First-principles data

When Hg4SeTe3 (Pmm2) is calculated with r²SCAN (remark: without LO-TO splitting), the highest-frequency Γ mode without LO–TO splitting is 153 cm⁻¹. We ran HSE06 on HgZn₄Te₅ (I4̄m2) and found that its theoretical smallest direct gap is 1.539 eV.